DFT results

formula, symmetry, experiment, theory, result
CsAg3Te2, P-3m1, -, HSEsol, calculated lowest direct bandgap 2.82 eV; theoretical density 5.18 g/cm^3
K₂CdSnS₄, I4̄2m, K2CdSnS4 (monoclinic): density = 3.209 g/cm³ (X-ray density), HSEsol, calculated lowest direct bandgap 3.30 eV; theoretical density 3.66 g/cm^3; energy relative to competing phases -6 meV per atom